## hydroxylated monoclinic HfO2(-111), with 2.3 terminal OH and 2.3 bridging OH per nm², band of the C-C stretch of CH bonded to two C and Ru (mixed with the bend of CH bonded to two C and Ru; the higher in wavenumber of 2 such; 2 modes per cell) at the reacting site after the step O-H* + RuCp2 → O-Ru(C5H5)* + CpH, 1.3 nm² cell
PBEsol results
remark: the product may have lower forms
average length of the stretching bonds: 1.437 Å

## amorphous In-Ga oxide (In:Ga = 1:2), Ga atom (bonded to 4 O; 3.55 Å from the defect) at an O vacancy (charge 0; the missing O was bonded to 3 Ga; nearest metals Ga at 1.5 Å, In at 2.2 Å, Ga at 2.8 Å, Ga at 2.9 Å and Ga at 3.4 Å)
r2SCAN results
remark: such values missed their lab check; a learned potential made the glass; the sign means little, as η is near 1
NQCC C_Q for Ga-71: -17.4 MHz
electric-field-gradient (EFG) asymmetry η: 0.96

## a single Au adatom on bare InAs(110)
r2SCAN+rVV10 results
shortest distance to an As atom at the transition state of the lowest-barrier hop: 2.69 Å
adatom height at the transition state of the easiest hop, relative to the clean surface's outermost atom: 0.44 Å
Bader charge in the transition state (TS) of the easiest hop: -0.29 e
absolute value of the Hirshfeld-projected spin moment on the adatom, easiest-hop TS: 0.26 Bohr magnetons

## dissociative ionization of gas-phase SbCl2(NiPr2) by electron impact to give SbCl(NiPr2)⁺ + Cl + 2e⁻
r2SCAN-D4//ωB97X-D3(BJ) results
remark: not checked against measurements
0 K thermochemical threshold energy: 10.06 eV

## amorphous Ga2O3, Ga atom (bonded to 4 O; 2.03 Å from the defect) at an O vacancy (charge +2; the missing O was bonded to 3 Ga; nearest metals Ga at 1.6 Å, Ga at 2.0 Å, Ga at 2.1 Å, Ga at 3.6 Å and Ga at 3.6 Å)
HSE06 on r2SCAN geometries results
remark: such values missed their lab check; a learned potential made the glass; includes a lasting rearrangement of the glass
NQCC C_Q for Ga-71: -18.0 MHz

## cubic BN (F-43m) with Si on 6.25% of the B sites (5.3×10²¹ cm⁻³), periodic array of neutral dopants, at the undoped r2SCAN lattice, no spin-orbit coupling
HSE06 on r2SCAN geometries results
remark: not checked against measurements
doping-induced valence band edge shift (aligned at the host cores): -0.205 eV
spectral weight PKm(k) of the valence band edge state: 99 %
VBM weight on Si: 1.3 %
EC(doped) − EC(undoped) with the host cores aligned: -0.671 eV
CBM spectral weight: 98 %
fraction of the conduction band edge state on silicon: 14 %

## amorphous In-Zn-O with In:Zn = 1:3, Zn atom (bonded to 3 O; 3.98 Å from the defect) at interstitial H (charge -1; as a hydroxyl; nearest metals Zn at 2.3 Å, Zn at 2.5 Å, Zn at 2.7 Å, In at 2.7 Å and In at 2.7 Å)
HSE06 on r2SCAN geometries results
remark: such values missed their lab check; a learned potential made the glass; it may ionize in a larger cell; metals trap two of the electrons, and in HSE06 such forms are almost never as stable as charge +1
⁶⁷Zn C_Q: 55.4 MHz

## β-Si3N4(0001) terminated with 6.0 NH2 and 6.0 NH groups per nm², reaction N-H* + N-Si(NH2)3* → (N)2Si(NH2)2* + NH3 (condensation; following N-H* + SiCl4 → N-SiCl3* + HCl and then N-SiCl3* + NH3 → N-SiCl2(NH2)* + HCl and then N-SiCl2(NH2)* + NH3 → N-SiCl(NH2)2* + HCl and then N-SiCl(NH2)2* + NH3 → N-Si(NH2)3* + HCl; the grafted Si is bonded to one NH of the surface), lateral cell size 1.50 nm²
transition-state theory on RPBE//r2SCAN+rVV10 results
remark: not checked against measurements; a higher saddle may lie on the way
decimal log of the per-second rate constant for surmounting the reaction barrier at 100 °C: -21.4
decimal log of the per-second rate constant for surmounting the reaction barrier at 200 °C: -14.4
decimal log of the per-second rate constant for surmounting the reaction barrier at 300 °C: -9.9
decimal log of the per-second rate constant for surmounting the reaction barrier at 400 °C: -6.7

## alpha-quartz germanium oxide (P3_121, #152), complex of an Al-for-Ge substitution and a F-for-O substitution, charge +1, spin 1/2, about C1 symmetry, nucleus: Al with 3 O at 1.68 to 1.82 Å and 1 F at 1.77 Å, part of the defect, 1.82 Å from the atom with the most spin
DD-PBE0 on HSE06 geometries results
remark: HSE06, which gave the structure, may spread the hole too far; the isotropic part lacks core polarization
isotropic ²⁷Al HFCC: -29.0 MHz
²⁷Al anisotropic hyperfine constant b (A∥ = a + 2b): 1.31 MHz

## hydroxylated α-Al2O3(0001) slab carrying 5.1 terminal OH and 5.1 bridging OH groups per square nanometre, reaction O-H* + ZrCl4 → O-ZrCl3* + HCl (first ligand exchange), lateral cell size 1.37 nm²
rev-vdW-DF2//r2SCAN+rVV10 results
remark: not checked against measurements
energy of the separated products relative to the separated reactants: -0.48 eV
ΔE_rxn from separated reactants to products still adsorbed on the surface: -0.80 eV
desorption energy E_des of the gaseous product: 0.33 eV

## alpha-cristobalite SiO2 (101) surface carrying 4.9 × 10¹⁴ single silanols/cm², band of the Si-O stretch of OH bonded to Si (one mode per cell) at the reacting site after the step O-HfCl3* + H2S → O-HfCl2(SH)* + HCl (earlier: HfCl4 binds at O-H and loses Cl as HCl), A_cell = 1.6 nm²
rev-vdW-DF2 results
remark: the product may have lower forms
average length of the stretching bonds: 1.628 Å

## surface of amorphous InGaZnO4, initially clean, with HCl adsorbed at an areal density of 3.4 nm⁻², A = 1.16 nm² per surface cell
r2SCAN+rVV10 results
remark: a rebuilt layer, which a real surface needn't reach; one patch of a glass that a learned potential made
mean Bader charge before modification of surface Zn bonded to 1 Cl of the added atoms: 1.28 e
avg. Bader partial charge, surface Zn carrying 1 added Cl, after modification: 1.27 e
starting mean length of the surviving Zn–O back bonds at surface Zn to which 1 added Cl will be bonded: 1.917 Å
mean Zn–O back-bond length after modification, intact back bonds of surface Zn bonded to 1 added Cl: 1.952 Å